We ran PET-OMat-S (machine-learned potential) on Nb2RuNi (No. 123) and found that its formation energy is -0.14 eV atom⁻¹.

We ran DFT-r2SCAN on Ba2TiNbO6 (No. 225) (at p = 6 GPa) and found that its cell volume per atom is 12.9 Å³ per atom.

When Nb4Ti2Mo3 (No. 164) is calculated with DFT-PBEsol, the C33 is 261.7 GPa, the C44 is 60.10 GPa, the Poisson's ratio (Hill) is 0.387, the longitudinal acoustic velocity (polycrystalline average) is 5.504 km/s, the shear sound speed (polycrystalline) is 2.368 km/s and the Debye temperature from elastic constants is 314.0 K.

We ran DFT-PBEsol on TiIrNiZn (No. 119) (remark: without LO-TO splitting) and found that its highest Γ-point phonon frequency is 282 cm^-1.

When GaAlAsBi (P3m1) is calculated with DFT (LDA) (remark: without LO-TO splitting), the highest Γ-point phonon frequency is 317 cm^-1.

We ran DFT (LDA) on Be5Sc (No. 191) and found that its calculated energy gap is 0.00 eV.

When Hf3In3Al2 (No. 189) is calculated with SevenNet-l3i5 (machine-learned potential) (remark: doubtful: it relaxed to a cell whose proportions differ from the given one's by over 8%), the bulk modulus is 91 GPa.

When BaMnGa2Ge (No. 123) (under biaxial strain of +2.4% in the (100) plane, other dimensions fixed) is calculated with PBEsol+DMFT, the maximum long-time d-shell magnetic moment in the paramagnetic phase is 0.514 μ_B, the largest instantaneous d-electron local moment is 2.074 μ_B and the mass enhancement m*/m is 1.381.

When LaNi2P2 (I4/mmm) is calculated with WC, the formation energy is -1.07 eV atom⁻¹.

We ran DFT (LDA) on Al4NAs2P (No. 156) and found that its formation energy is -0.56 eV atom⁻¹.

We ran DFT-PBEsol on Zr2TiNi (P4/mmm) and found that its C13 is 109.8 GPa, its C33 is 140.9 GPa, its C44 is 60.13 GPa, its direction-averaged ωp is 4.052 eV, its ab-plane unscreened plasma frequency is 4.227 eV and its Drude plasma frequency for light polarized along c is 3.676 eV.

We ran DFT-PBEsol on Ti2TaMo3 (No. 65) (+2% axial strain along [100] at fixed cross-section) and found that its density of states N(E) averaged over approximately EF ± 0.2 eV is 1.471 states/eV per atom, its energy difference ΔE with respect to the unstrained lattice is 4.911 meV/atom and its uniaxial stress σ (positive in tension) is 4.916 GPa.